Simulation summary

Within SevenNet-l3i5 (machine-learned potential), tetragonal PtNi5Sn2 in No. 139 is found to have an elastic modulus C44 of 65.55 GPa, a Poisson's ratio (Hill) of 0.346, a polycrystalline longitudinal sound velocity of 4.557 km/s, a transverse elastic wave velocity in the polycrystal of 2.210 km/s and a Debye temperature (elastic) of 308.8 K. monoclinic Cs2MoO2S2 in No. 15 (-1.2% biaxial strain in the (001) plane) was studied in B1WC, where its theoretical minimum direct band gap equals 3.439 eV. Within HSE06, tetragonal W2Pt in No. 140 (on the lattice of W2Co) is found to have an average DOS within approximately ±0.2 eV of the Fermi level of 0.435 states/eV per atom. Within PBEsol, monoclinic InAl3P2SbAs in No. 8 is found to have a m_e* of 0.24 mₑ. Within r2SCAN, MgSO4 in F-43m is found to have an energy relative to the Cmcm phase of 71.69 meV per atom. Within PBEsol, monoclinic Mg2CdZnSe4 in No. 8 is found to have a bulk modulus B_0 of 52 GPa. Within SevenNet-0 (machine-learned potential), trigonal SrIr2O6 in No. 162 is found to have a G_VRH of 25.16 GPa, a VRH-averaged elastic modulus E of 68.54 GPa, an elastic modulus C11 of 149.2 GPa, an elastic modulus C12 of 104.6 GPa, an elastic modulus C13 of 64.01 GPa and an elastic modulus C33 of 74.11 GPa. TaPdGeSi in Pmn21 was studied in PET-MAD-S 1.6 (machine-learned potential), where its atomic volume equals 16.2 Å³/atom.